Computed values

Y2CrMnO6 (P-6m2), -1.2% biaxial strain in the (10-10) plane by MACE-MPA-0 (machine-learned potential) -> strain energy Es 2.631 meV atom⁻¹, average in-plane stress (σxx + σyy)/2 (tensile > 0) -2.758 GPa
CuInGeSe4 (I-4), -2% biaxial strain in the (001) plane by PBEsol -> strain energy Es 2.505 meV atom⁻¹
TiW (Cmmm, orthorhombic), +2.4% shear, axes [010] and [100] by PET-MAD-S 1.6 (machine-learned potential) -> strain energy Es 2.293 meV atom⁻¹, σ_shear 1.929 GPa
KO3Br (R3m), -3% biaxial strain in the (0001) plane by CHGNet 0.3.0 (machine-learned potential) -> strain energy Es 3.353 meV atom⁻¹, average in-plane stress (σxx + σyy)/2 (tensile > 0) -1.079 GPa
RuIrCo₂ (C2/m, monoclinic), uniaxial strain ∥ [010]: +1.6% by PET-OMat-S (machine-learned potential) -> strain energy Es 3.603 meV atom⁻¹, uniaxial stress σ (positive in tension) 5.578 GPa
CaB₆ (Pm3̄m, cubic), under biaxial strain of +1.6% in the (110) plane by PET-OMat-S+D3(BJ) (machine-learned potential) -> strain energy Es 4.383 meV atom⁻¹, average in-plane stress (σxx + σyy)/2 (tensile > 0) 4.218 GPa
GeF₂ (Pnma, orthorhombic), +3% strain along [010], no Poisson relaxation by rev-vdW-DF2 -> strain energy Es 1.048 meV atom⁻¹, uniaxial stress σ (positive in tension) 1.276 GPa
NbWC (P3m1, trigonal), uniaxial strain ∥ [112̄0]: +1% by PET-OMAD-S (machine-learned potential) -> strain energy Es 1.091 meV atom⁻¹, uniaxial stress σ (positive in tension) 2.875 GPa